First-principles data

[r²SCAN] PbIn2ZrO6 (R32): formation energy per atom = -2.04 eV atom⁻¹
[PET-MAD-S 1.6 (machine-learned potential)] α-AgF2 (Pbca) (remark: doubtful: it includes the strain energy of another functional's geometry): formation energy per atom = -1.31 eV atom⁻¹ [measured: formation enthalpy = -87.3 kcal/mol (298 K)]
[MACE-MPA-0 (machine-learned potential)] B4Ge (R-3m): formation energy per atom = 0.29 eV atom⁻¹
[MACE-MPA-0+D3(BJ) (machine-learned potential)] B3SbP2 (Cc): formation energy per atom = -0.05 eV atom⁻¹
[PET-OMat-S (machine-learned potential)] Ni9PtFeMn (P4mm): formation energy per atom = -0.09 eV atom⁻¹
[GGA-PBEsol] Ge2V2Te5 (P-3m1): formation energy per atom = -0.09 eV atom⁻¹
[r2SCAN+D3(BJ)] ZrTaSe4 (P2/m): formation energy per atom = -1.22 eV atom⁻¹
[PBE+D3(BJ)] Ga2TeSe (P-3m1), P-3m1 order with 15% unlike pairs: formation energy per atom = -0.41 eV atom⁻¹
[PBE+U] Al12GdMg16 (R3m): formation energy per atom = -0.07 eV atom⁻¹
[AM05] Cd3B2Si3C2 (P-6m2): formation energy per atom = 0.74 eV atom⁻¹
[GGA-PBE] VCoSi2 (P4/mmm): formation energy per atom = -0.33 eV atom⁻¹
[rev-vdW-DF2] TaSi4C3Ge2 (R3m): formation energy per atom = 0.10 eV atom⁻¹
[PET-OMat-S+D3(BJ) (machine-learned potential)] SnPbRb2Br6 (P4/mmm): formation energy per atom = -1.45 eV atom⁻¹
[AM05] BiCaLa (I4/mmm) (remark: doubtful: it includes the strain energy of another functional's geometry): formation energy per atom = -0.74 eV atom⁻¹
[vdW-DF] Hf2Ti2TaN5 (Imm2) (remark: doubtful: it includes the strain energy of another functional's geometry): formation energy per atom = -1.72 eV atom⁻¹
[LDA] ordered CrSe0.5Te0.5 (P4mm): formation energy per atom = -0.09 eV atom⁻¹
[PET-OMat-S (machine-learned potential)] Hg3MgSe2Te2 (P3m1): formation energy per atom = -0.37 eV atom⁻¹
[GGA-PBEsol] SnPbBa2O6 (P4/mmm): formation energy per atom = -2.02 eV atom⁻¹
[SevenNet-l3i5 (machine-learned potential)] GeHfO4 (F-43m): formation energy per atom = -2.48 eV atom⁻¹
[GGA-PBE] Ge2SbBiSe5 (P3m1) (remark: doubtful: it includes the strain energy of another functional's geometry): formation energy per atom = -0.28 eV atom⁻¹
[LAK] NbHfO4 (C2/m) (remark: doubtful: it includes the strain energy of another functional's geometry): formation energy per atom = -3.24 eV atom⁻¹
[RPBE] bulk Janus 3R-MoSSe (remark: doubtful: it includes the strain energy of another functional's geometry): formation energy per atom = -0.64 eV atom⁻¹
[PET-OMat-S+D3(BJ) (machine-learned potential)] SnZrHfSe6 (P3m1): formation energy per atom = -1.02 eV atom⁻¹
[LDA] RuSi (P-6m2): formation energy per atom = -0.54 eV atom⁻¹ [measured: RuSi (phase not stated): formation enthalpy = -67 kJ/mol (298 K)]
[MACE-MPA-0 (machine-learned potential)] Y4PbSrO8 (Amm2): formation energy per atom = -3.16 eV atom⁻¹
[PBE+D3(BJ)+SOC] ZnPbTe2 (P3m1) (remark: doubtful: it includes the strain energy of another functional's geometry): formation energy per atom = -0.18 eV atom⁻¹
[PET-OMat-S (machine-learned potential)] ZrPd5 (F-43m): formation energy per atom = -0.41 eV atom⁻¹
[AM05] AgMo (P4/mmm): formation energy per atom = 0.50 eV atom⁻¹
[PBEsol+SOC] Cd3HgS3Se (P3m1) (remark: doubtful: it includes the strain energy of another functional's geometry): formation energy per atom = -0.49 eV atom⁻¹
[GGA-PBE] SrBaAsI (R3m): formation energy per atom = -1.69 eV atom⁻¹
[RPBE] B2 TlCa: formation energy per atom = -0.40 eV atom⁻¹ [measured: formation enthalpy = -0.8457 eV/atom]
[LDA] NbSSe (P-6m2) (remark: doubtful: it includes the strain energy of another functional's geometry): formation energy per atom = -1.05 eV atom⁻¹